We ran r2SCAN on a dilute Co solute in Mo2C in P-31m (remark: it replaces Mo) and found that its solution energy at the solubility limit is 1.09 eV, its solute relaxation volume is -3.3 Å³ per solute atom and its solute magnetic moment is 1.5 μB.
We ran r²SCAN with HSE06 band edges on Sr vacancy in Sr2MgTeO6 in C2/m and found that its ZPL of the conduction-band-to-defect transition (initial charge state -1) is 3.24 eV, its reorganization energy for electron capture by the q = -1 defect is 1.18 eV, its ⟨ħω⟩ (e⁻ capture, initial q = -1) is 56 meV, its lower bound on the Huang–Rhys factor S for electron capture in charge state -1 is 21.0, its classical NMP barrier (e⁻ capture, initial charge state -1) is 0.89 eV and its PL peak position for radiative electron capture by the -1 charge state is 2.06 eV.
When a (001) slab of SRO in P2₁/m, monoclinic (O termination above RuO) is calculated with r2SCAN, the surface energy σ is 1.16 J/m².
When a (11-1) slab of CaFe₂O₁₂Si₄ in C2, monoclinic (Ca₀.₅O (out of CaO) termination above Si, from the bulk band edges) is calculated with HSE06, the electron affinity is 4.12 eV.